DFT results

[PBEsol] Cl diffusion along the coincidence interface of Cu(111) with Si-terminated 3C-SiC(111), domain-matched at 13:9 surface unit cells, 13.9° twist, SiC carrying strains of -1.4% and -1.4% (remark: the same calculation in r2SCAN missed its lab check; an idealized interface): substitutional Cl energy relative to the most stable Cl site there = 0.00 eV, energy of the Cl–vacancy complex on Cu sites above the most stable Cl configuration there = 0.32 eV, excess energy of interstitial or interstitialcy Cl over the most favorable Cl state there = 2.14 eV